Al1 N1, Pt replacing Al (Pt_Al), charge 0, spin 3/2, about C3v symmetry, nucleus: N with 3 Al at 1.87 Å and 1 Pt at 2.10 Å, 2.1 Å from the atom with the most spin
functional: HSE06
net p spin on the atom (in its PAW sphere): 0.163 electrons

α-quartz GeO2 (P3121), complex of Al replacing Ge and a missing O atom (Al_Ge–v_O), charge 0, spin 1/2, about C1 symmetry, nucleus: O with 2 Ge at 1.74 Å, 4.43 Å from the atom with the most spin
functional: HSE06
net p spin on the atom (in its PAW sphere): 0.005 electrons

monoclinic HfO2 (P21/c), complex of Si replacing Hf and W replacing Hf (Si_Hf–W_Hf), charge -1, spin 1/2, about C1 symmetry, nucleus: O with 1 W at 2.06 Å and 2 Hf at 2.09 to 2.14 Å, 2.06 Å from the atom with the most spin
functional: HSE06
remark: may be spin-contaminated
net p spin on the atom (in its PAW sphere): 0.001 electrons

h-BN (P63/mmc), Al on B's site next to Be on B's site, at the measured lattice, charge +1, spin 1, about C1 symmetry, nucleus: N with 2 B at 1.42 to 1.44 Å and 1 Al at 1.78 Å, 2.83 Å from the atom with the most spin
functional: HSE06
net p spin on the atom (in its PAW sphere): 0.144 electrons

hafnon (HfSiO4), complex of N replacing O and N replacing O (N_O–N_O), charge +1, spin 1/2, about C1 symmetry, nucleus: N with 1 N at 1.37 Å, 1 Si at 1.78 Å and 1 Hf at 2.14 Å, part of the defect and with the most spin
functional: HSE06
remark: a lower, rearranged state exists
net p spin on the atom (in its PAW sphere): 0.400 electrons

cubic Y2O3, complex of Ge replacing Y and N replacing O (Ge_Y–N_O), charge +3, spin 1/2, on the Y site with 6 O at a mean 2.28 Å, about C1 symmetry, nucleus: O with 1 Ge at 1.93 Å and 3 Y at 2.35 to 2.40 Å, 2.93 Å from the atom with the most spin
functional: HSE06
net p spin on the atom (in its PAW sphere): 0.010 electrons

alpha-Al2O3 (R-3c), Rh on Al's site, charge +2, spin 1, about C1 symmetry, nucleus: O with 1 Rh at 1.84 Å and 3 Al at 1.93 to 2.11 Å, 1.84 Å from the atom with the most spin
functional: HSE06
net p spin on the atom (in its PAW sphere): 0.258 electrons

Mg1 O1, complex of Li replacing Mg and an interstitial H atom (Li_Mg–H_i), charge -1, spin 1/2, about C3v symmetry, nucleus: O with 1 H at 1.90 Å and 5 Mg at 1.98 to 2.14 Å, 1.9 Å from the atom with the most spin, mean of 3 alike
functional: HSE06
remark: this charge is never the stable one
net p spin on the atom (in its PAW sphere): 0.105 electrons

wurtzite GaN (P63mc), Ca on Ga's site next to In on Ga's site, charge 0, spin 1/2, about C1 symmetry, nucleus: N with 4 Ga at 1.92 to 1.96 Å, 2.88 Å from the atom with the most spin
functional: HSE06
net p spin on the atom (in its PAW sphere): 0.044 electrons